Computed values

| Crystal | Case | Method | Remark | Total adsorption energy of both molecules before reaction, negative if bound [eV] |
|---|---|---|---|---|
| α-quartz SiO2(0001) with 9.7 geminal silanols per nm² | etch step (*O)2Si(OH)2 + HF(g) + NH3(g) → (*O)2SiF(OH) + H2O(g) + NH3(g) (HF replacing OH, with NH3 as the proton's relay), 1.44 nm² cell | ωB97M-V//r²SCAN+rVV10 | not checked against measurements; a proton is already shared or passed in the adsorbed state | -1.15 |